DFT results

monoclinic HNO3 (No. 14) / DFT (r2SCAN) / r2SCAN band gap without spin-orbit coupling 4.43 eV